DFT results

formula	space group	system	method	remark	result
stannite Cu2ZnSiS4	-	-	PET-OMAD-S (machine-learned potential)	-	Voigt–Reuss–Hill shear modulus 35.59 GPa; E_VRH 94.13 GPa; elastic constant C11 117.3 GPa; elastic constant C12 74.26 GPa; elastic constant C13 73.62 GPa; elastic constant C33 117.4 GPa
silver copper silicide (Ag2CuSi)	P4/mmm	-	rSCAN	doubtful: it includes the strain energy of another functional's geometry	formation enthalpy 0.29 eV per atom
NiPSe3	C2/m	+3.6% biaxial strain in the (001) plane	optB86b-vdW	not the ground state	density of states N(E) averaged over approximately EF ± 0.2 eV 0.546 states/eV per atom; spin polarization near EF 11.46 %; largest local magnetic moment (spin contribution) 1.026 μ_B
PtAg3 intermetallic	Pm-3m	at a pressure of 8 GPa	r²SCAN	-	lowest optical phonon frequency at Γ (imaginary shown as negative) 124.2 1/cm
indium gallium aluminum phosphide (In4GaAlP6)	P3m1	-	HSE06	-	computed smallest direct gap 1.517 eV
indium gallium nitride (InGa5N6)	P3m1	-	r²SCAN	without LO-TO splitting	maximum zone-center phonon frequency (no LO-TO splitting) 736 1/cm
Sc3H2FBr3I3	Cm	-	rVV10	-	mean atomic volume 22.5 Å3/atom
Hg5S2SeTe2	C2/m	-	r²SCAN	-	mean atomic volume 24.7 Å3/atom